1. LaY2In [P4/mmm]: LDA density of states within about 0.2 eV of the Fermi level 0.941 states/eV per atom, mean Fermi velocity 2.901 10⁵ m/s
2. InAl3As2Sb2 [No. 6]: LDA electron effective mass 0.13 electron masses
3. Lu3AuO6 [P-1], on the lattice of Lu3CuO6: HSE12 computed band gap 4.50 eV
4. Hf2TaVC4 [No. 65]: PET-OMat-S (machine-learned potential) bulk modulus 250 GPa
5. SiNH6F [No. 160]: rVV10 lowest optical phonon at the zone centre (negative if imaginary) -219.3 cm⁻¹
6. RbCsSc2S4 [No. 187]: evGW@r2SCAN computed band gap 4.03 eV
7. K2Li4LaAcAs4 [No. 12], biaxially strained by +1% in the (001) plane, cell otherwise fixed: r2SCAN energy relative to the unstrained cell 1.220 meV/atom, mean in-plane stress, positive in tension 0.752 GPa
8. PbZn3SSe3 [No. 156]: vdW-DF2 hole mass (harmonic mean over directions) 0.436 m_e
9. Sc3PtNi2 [P4/mmm]: vdW-DF density of states within about 0.2 eV of the Fermi level 0.631 states/eV per atom
10. Y2Mn2CoNiGe4 [C222]: r2SCAN+rVV10 magnetic moment 0.84 μB per atom
11. Ga3NPSb [No. 156]: MACE-MPA-0 (machine-learned potential) volume 20.2 Å³ per atom
12. MgBi2HfO6 [No. 146], sheared by +3% between the [11-20] and [0001] axes: HSE06 (remark: without LO-TO splitting) highest zone-center phonon 704 cm⁻¹